Q: What does PBEsol ΔSCF on r²SCAN geometries give for a niobium-on-hafnium substitution (Nb$_{\mathrm{Hf}}$) in monoclinic HfO$_2$ (P2$_1$/c) (charge +1, atom: Hf with 7 O at 2.04 to 2.22 Å, 3.9 Å from the defect) (remark: such values missed their lab check, which had only other elements; the frozen core may make Hf's shifts 10 to 20% too large)?
A: The Hf 4f XPS chemical shift relative to the defect-free host is 0.28 eV.

Q: What does HSE06 hybrid DFT give for the vacancy-boron pair (V$_{\mathrm{C}}$–B$_{\mathrm{C}}$) in 4H-SiC (charge-state-specific ground-state geometry) (remark: not checked against measurements)?
A: The change in defect formation energy at -1.5% volumetric strain under hydrostatic deformation, charge state 0 is 65 meV, the change in defect formation energy at +1.5% volumetric strain under hydrostatic deformation, charge state 0 is -76 meV, the formation energy at -2% (001) biaxial strain relative to the unstrained crystal, q = 0 is -59 meV, the formation energy at +2% (001) biaxial strain relative to the unstrained crystal, q = 0 is -211 meV, the formation energy at -1% strain under [100] uniaxial stress relative to the unstrained crystal, charge state 0, energetically most favourable orientation is -69 meV and the formation energy at +1% strain under [100] uniaxial stress relative to the unstrained crystal, charge state 0, energetically most favourable orientation is -74 meV.

Q: What does r2SCAN meta-GGA give for a substitutional bismuth impurity at the aluminum site in alpha-alumina (in the q = -2 charge state)?
A: The average partial charge from Bader analysis of 3 oxygen atoms 2.2 Å away from the defect center is -1.58 e, the average partial charge from Bader analysis of 3 oxygen atoms 2.8 Å away from the defect center is -1.65 e, the Bader charge of one Al atom 2.8 Å from the defect center is 2.45 e, the average partial charge from Bader analysis of 3 oxygen atoms 3.0 Å away from the defect center is -1.70 e, the average partial charge from Bader analysis of 5 aluminum atoms 3.0 Å away from the defect center is 2.51 e and the Bader charge of one Al atom 3.2 Å from the defect center is 2.52 e.

Task: estimate the HSE06 ΔSCF on r²SCAN geometries result for a copper substitutional (Cu$_{\mathrm{Si}}$) in diamond cubic Si (charge -1, atom: Si with 1 Cu at 2.27 Å and 3 Si at 2.32 to 2.37 Å, 2.3 Å from the defect) (remark: such values missed their lab check; the ground state's spin is unsure; one k-point can split like atoms by about 0.3 eV; the frozen core may make Si's shifts 10 to 20% too large).
Answer: Si 2p XPS chemical shift relative to the defect-free host -0.99 eV

Task: estimate the optB88-vdW//r²SCAN+rVV10 result for tricarbonyl(trimethylenemethane)ruthenium adsorbed on a full inhibitor layer of bis(dimethylamino)dimethylsilane (bound by SiMe2(NMe2)2 + H* → SiC4H12N* + C2H7N; 0.7 per nm²) on methylated a-SiO$_2$ (SiOCH model) with 2.8 Si-CH$_3$ and 1.4 OH per nm² (1.45 nm² surface unit cell) (remark: not checked against measurements; one patch of a glass that a learned potential made; the slab may have a lower form).
Answer: E$_{ads}$ of the molecule (negative = bound) -0.80 eV

Task: estimate the HSE06-D3(BJ)//r²SCAN+rVV10 result for the etch step (*N)2SiF2 + H2O(g) → (*N)SiF2(OH) + *NH (H2O breaking the Si-N back bond; once the site has reacted with 1 HF) on amorphous Si3N4 with 4.3 NH2 and 4.3 NH per nm² (at the Si that starts bonded to F at 1.59, F at 1.61, N at 1.73 and N at 1.75 Å, whose 1.73 Å bond breaks, 1.16 nm² cell) (remark: its edge-sharing tetrahedra may be unusually reactive; one patch of a glass that a learned potential made; one site of one small amorphous model; the surface is metastable, as it has a lower form).
Answer: calculated E$_g$ of the thin slab with adsorbed products, surface states included 4.70 eV

Task: estimate the r²SCAN+rVV10//rev-vdW-DF2 result for the elementary step SiI* + H* → HI* + Si* on NbSi$_2$(10$\bar{1}$2) with Si termination (remark: the same calculation in rev-vdW-DF2 missed its lab check; a pose with a barely broken bond is lower; the saddle is mainly another motion than the bond's breaking).
Answer: activation energy E$_a$ (reference: reactants adsorbed separately) 2.23 eV

Task: estimate the PBEsol ΔSCF on HSE06 geometries result for the mean line of the regular O atoms inside the amorphous SiO2 on the channel's upper face in a stack of Si(001) channel with Al-doped HfO$_2$/SiO$_2$ as gate dielectric (remark: one small model of the interface).
Answer: O 1s BE (vs. Si VBM, calibrated to one measured peak) 532.38 eV

Q: What does r²SCAN+rVV10 give for the reaction O-H* + HfCl4 → O-HfCl3* + HCl at a full inhibitor layer of aniline (bound by aniline + OH* → C6H6N* + H2O; 4.2 per nm²) on OH-covered Cu$_2$O(100) (5.6 bridging OH per nm²), a model for native Cu oxide (1.43 nm² surface unit cell)?
A: The reacting H···Cl separation at the transition state is 1.34 Å, the reacting Hf···O separation at the transition state is 2.01 Å, the reacting O···H separation at the transition state is 1.69 Å and the reacting Hf···Cl separation at the transition state is 2.66 Å.

Q: What does r²SCAN+rVV10 give for the reaction Ge-O + H2 → Ge-H + H-O of one molecule with one Ge-O bond in amorphous GeO2 (at one 1.76 Å bond picked as typical, with the attacked Ge bonded to 4 O, and the leaving O to 2 Ge at an angle of 126° to the bond, at the transition state) (remark: a learned potential made the glass; reducing the cations instead may be far more favourable)?
A: The Bader charge on the attacked Ge atom is 2.39 e, the Bader effective charge of the departing O atom is -1.22 e, the Bader charge of the molecule's attacking hydrogen is -0.39 e and the net atomic charge of the transferred H from Bader analysis is 0.46 e.

Task: estimate the r2SCAN meta-GGA result for Ge (Fd$\bar{3}$m) (under (001)[100] shear, all other stress components relaxed).
Answer: small-strain shear modulus 67 GPa

Task: estimate the r²SCAN+rVV10 result for antipolar orthorhombic (Pbca) HfO2 with La on 6.25% of the cation sites, Ce on 3.12% of the cation sites and compensating vacancies on 1.56% of the O sites (stress-free, one quasi-random Hf29La2CeO63 cell) (remark: not checked against measurements).
Answer: shortest lattice parameter of the pseudocubic cell 5.036 Å, second-longest pseudocubic lattice parameter 5.116 Å and longest cell edge in the pseudocubic setting 5.256 Å

Q: What does HSE06 hybrid DFT give for an oxygen divacancy (V$_{\mathrm{O}}$–V$_{\mathrm{O}}$) in wurtzite ZnO (charge +1, spin 1/2, about C1 symmetry, nucleus: Zn with 3 O at 1.93 Å, 3.3 Å from the atom with the most spin) (remark: this charge is never the stable one; the isotropic part lacks core polarization)?
A: The ⁶⁷Zn isotropic hyperfine interaction A$_{iso}$ is 65.8 MHz and the ⁶⁷Zn anisotropic hyperfine constant b (A∥ = a + 2b) is 5.63 MHz.

Task: estimate the DFT (PBEsol) result for an adsorbed platinum cluster of 2 atoms on clean AlN(10$\bar{1}$0) (lowest-energy geometry found, no chemical reaction with the support) (remark: the same calculation in r2SCAN+rVV10 missed its lab check).
Answer: average adatom–adatom binding energy per atom of the cluster, isolated-adatom reference (positive = attractive) 0.27 eV, ΔE for detaching one adatom to infinite separation on the surface 0.55 eV and excess energy per atom relative to the bulk metal 1.67 eV

Q: What does r2SCAN meta-GGA give for an O atom (bonded to 3 In; 2.80 Å from the defect) at interstitial H (charge +1; as a hydroxyl; nearest metals In at 2.6 Å, In at 2.8 Å, In at 2.9 Å, In at 3.2 Å and In at 3.3 Å) in amorphous In2O3 (remark: not checked against measurements; a learned potential made the glass; without the cell's charged background, about 0.2 eV higher per unit of positive charge; with the core hole its sign may differ)?
A: The initial-state O 1s core-level shift (CLS) from the mean O binding energy in the defect-free film is -0.41 eV and the initial-state O 1s core-level binding energy shift relative to the same atom in the defect-free structure is -0.04 eV.

Q: What does r²SCAN with a full core hole give for an O atom (neighbours Zn at 1.95 Å (which has 4 O), Zn at 1.97 Å (5 O), Zn at 2.16 Å (5 O), In at 2.17 Å (6 O)) in amorphous In-Zn oxide (In:Zn = 1:1) (defect-free, quenched sample 3, 1 eV broadening, energy scale calibrated to ZnO's measured peak) (remark: such values missed their lab check; a learned potential made the glass)?
A: The O K-edge onset energy (σ = 0.25 Mb) is 531.40 eV, the spectral centroid E$_c$ of the oxygen K-edge absorption in the range 528 to 548 eV is 538.53 eV, the oxygen K-edge absorption peak energy (1st of 3 peaks) is 533.8 eV, the O K-edge photoabsorption peak location (no. 2 of 3) is 538.2 eV and the energy of the 3rd of 3 absorption maxima at the oxygen K edge is 541.0 eV.